Calculated properties

compound & space group & case & functional & remark & result \\
\hline
magnesium sulfide & #136 & (101)-oriented surface, d_slab = 10.5 Å & HSE06 & - & surface energy γ 0.63 J m⁻² \\
Ga1 Ru1 Sr2 & #160 & neutral point defect Va_Sr (site 1 of 2), 28-atom supercell, referenced to the pure elements & r2SCAN & - & defect formation enthalpy ΔH_f 2.21 eV \\
Sc4IrCu2Al & R-3m & (10-10) surface, 6.6 Å film & r2SCAN & - & near-Fermi-level density of states (DOS, window half-width ≈ 0.2 eV) 0.664 states/eV per atom \\
Ag1 B1 S2 & #161 & point defect Sb_S (4-fold site), 1 out of 12 & r2SCAN & - & substitution energy E_sub 2.43 eV \\
Mg2Pb2TeSSe2 & P-1 & - & r²SCANh & doubtful: it includes the strain energy of another functional's geometry & ΔH_mix relative to MgPbSSe (C2/m) and MgPbTeSe (C2/m) 27.09 meV atom⁻¹ \\
Nb1 W7 & #123 & - & TM & - & near-Fermi-level density of states (DOS, window half-width ≈ 0.4 eV) 0.399 states/eV per atom \\
D022 tantalum trialuminide & - & point defect Pb_Ta, 1 out of 9 & PET-OMAD-S (machine-learned potential) & - & substitution energy E_sub 3.53 eV \\
PdTl2F6 & Fm-3m & In substituting for Tl, 1 in 8 & r2SCAN & - & substitution energy E_sub 0.61 eV \\